Computed values

[rev-vdW-DF2] ClF3 on unpassivated, bare W(110), coverage 0.88 per nm², reacted: split into Cl (on W) and 3 × F (on W), 3 Cl-F bonds opened: d_min(Cl_ads-W_surf) = 2.48 Å